InPdCa (space group #157) by r²SCAN+SOC => density of states within about 0.4 eV of the Fermi level 0.471 states/eV per atom